Simulation summary

crystal, space group, theory, calculated bandgap energy [eV]
MgGa2SnN4, Pc, HSE06 hybrid DFT, 2.59